Within PET-OMat-S (machine-learned potential), NiP2O6 (space group C2/m) (on the lattice of NiV2O6) (remark: doubtful: it relaxed to a cell whose proportions differ from the given one's by over 8%; without LO-TO splitting) is found to have a highest-frequency Γ mode without LO–TO splitting of 1096 cm^-1.
Within HISS, Ag₂MgSc₃ (space group P4/mmm) is found to have an electronic DOS in a window of about ±0.2 eV centered on the Fermi energy of 0.553 states/eV per atom.
Within DFT (PBEsol), C₂Ge₂Hf₅Sn (space group R3m) is found to have an average volume per atom of 20 Å3/atom.
Within DFT (r2SCAN), C₂Si₃ (space group R3m) is found to have an electronic DOS in a window of about ±0.2 eV centered on the Fermi energy of 0.135 states/eV per atom.
BaSrAg2As2 (space group P-3m1) was studied in DFT (PBEsol) (remark: doubtful: it relaxed to a cell whose proportions differ from the given one's by over 8%), where its average volume per atom equals 25 Å3/atom.
BMoW (space group Cmcm) was studied in DFT (r2SCAN), where its bulk resistivity at room temperature equals 15 micro-ohm cm.
Ti2CoSi (space group F-43m) was studied in DFT (PBEsol), where its average volume per atom equals 13 Å3/atom.
Within PET-OMat-S (machine-learned potential), Nb2RuCo (space group P4/mmm) is found to have a ΔH_f of -0.1 eV per atom.
Within DFT (PBEsol), Ti4AlC2Se (space group P-6m2) is found to have a calculated VBM–CBM gap of 0.0 eV.
Ga5AlN2P4 (space group P3m1) (-1.6% biaxial strain in the (11-20) plane) was studied in DFT (r2SCAN), where its E(ε) − E(0) equals 5.961 meV/atom and its ⟨σ_∥⟩ (tension positive) equals -3.618 GPa.
Within DFT (PBEsol), Cu₂GaInS₄ (space group I-4) is found to have a calculated direct band gap of 2.056 eV.
Within PET-MAD-S 1.6 (machine-learned potential), AlIn₂N₃ (space group P-3m1) (+2.4% biaxial strain in the (0001) plane) is found to have an average volume per atom of 12 Å3/atom.
Within HISS, In5N3P2 (space group R3m) is found to have an average volume per atom of 19 Å3/atom.
Cd₃SeTe₅Zn₃ (space group P3m1) was studied in HSE12, where its calculated direct band gap equals 1.439 eV.
CuY₃Zn₂ (space group P4/mmm) was studied in hybrid DFT (HSE06), where its calculated VBM–CBM gap equals 0.0 eV.
Within B3PW91, Se₂Sr (space group C2/c) (on the lattice of SrS2) is found to have a calculated VBM–CBM gap of 1.7 eV.